DFT results

YCuAs$_{2}$ (No. 139) by DFT-PBEsol -> computed E$_{gap}$ 0.00 eV